Computed values

* aqueous cleavage of the Si-P bond of SiH2(OH)-PH2 (a cluster model of phosphorus-doped silicon) by water (helped by NH3), 3 additional explicit H₂O, etchant at 1 mol L⁻¹, associative reaction path: r2SCAN-D4/SMD//B3LYP-D4 (remark: this method missed its lab check) overall free-energy barrier ΔG‡ (25 °C, largest climb from the reactants or any earlier minimum) 43.3 kJ/mol, per-bond log10 TST rate (rate in s⁻¹) for 1 M etchant at T = 25 °C 5.2
* the aqueous cleavage of the Si-Ge bond of Si(GeH3)(OH)F-GeH3 (a cluster model of SiGe) by F⁻, 3 further explicit waters, etchant at 1 mol/L, associative path: ωB97M-V/SMD//B3LYP-D4 (remark: this method missed its lab check; ωB97M-V's barriers for Ge and SiGe are far above those from measured etch rates) overall free-energy barrier ΔG‡ (25 °C, largest climb from the reactants or any earlier minimum) 25.3 kJ/mol, per-bond log10 TST rate (rate in s⁻¹) for 1 M etchant at T = 25 °C 8.4, log k2 (Eyring, per bond, k2 in M⁻¹ s⁻¹, 25 °C, infinite dilution) 8.4